DFT results

As<sub>2</sub>MoSc<sub>6</sub> [P-62m, hexagonal] was studied in PET-OMAD-S (machine-learned potential), where its Voigt–Reuss–Hill shear modulus equals 41.14 GPa, its VRH Young's modulus equals 105.5 GPa, its elastic modulus C<sub>11</sub> equals 132.0 GPa, its elastic modulus C<sub>12</sub> equals 65.25 GPa, its elastic modulus C<sub>13</sub> equals 58.33 GPa and its elastic modulus C<sub>33</sub> equals 105.5 GPa. Si<sub>Nb</sub> in niobium(II) oxide [Pm-3m, cubic] (substitution level 1/12) was studied in HSE06 hybrid DFT, where its average DOS within approximately ±0.4 eV of the Fermi level equals 0.228 states/eV per atom. Within optB86b-vdW, Bi<sub>Ti</sub> (14-fold site) in NiTi<sub>2</sub> [Fd-3m, cubic] (substitution level 1/16) (remark: doubtful: it includes the strain energy of another functional's geometry) is found to have an energy of substitution of 0.09 eV. Within BEEF-vdW, Va<sub>O</sub><sup>×</sup> (site 3 of 3) in O<sub>8</sub>P<sub>2</sub>SrV [C2/m, monoclinic] (48-atom simulation cell) is found to have a calculated widest gap in the density of states around E<sub>F</sub> of 0.578 eV and a calculated E<sub>LUMO</sub> − E<sub>HOMO</sub> of 0.251 eV. GeIr<sub>2</sub>LaSi (1 0 0) [I4mm, tetragonal] (8.3 Å thick) was studied in PET-OMAD-S (machine-learned potential), where its γ<sub>surf</sub> equals 1.69 J/m^2. The (001) surface of Ir2Rh [I41/amd] (17.2 Å film) was studied in r2SCAN meta-GGA, where its work function Φ equals 5.38 eV. Within DFT-LDA, a (001) film of CaGaAl2 (about 11 Å thick (on the ordered crystal's own axes)) is found to have a work function Φ of 3.66 eV. TiCu2Ni3 [Imm2] was studied in OFR2, where its calculated band gap E<sub>g</sub> equals 0.00 eV.